Calculated properties

DFT-PBEsol gives TaV3O8 (No. 65) (+1.6% equibiaxial strain in (100)) a magnetic moment of 0.33 μB per atom.